r2SCAN+rVV10 predicts that a C atom (bonded to 3 C and Pt) of intact adsorbed Pt(MeCp)Me3 on a-Al<sub>2</sub>O<sub>3</sub> (7.2 F/nm²) (at a coverage of 0.90/nm²) (remark: one small patch, and a learned potential made the glass; the surface is metastable, as it has a lower form) has a shortest C–C bond length of 1.41 Å, a largest bonded C–C distance of 1.49 Å, a C–Pt bond length of 2.37 Å and a height above the topmost non-hydrogen atom of the adsorbate-free surface of 0.8 Å.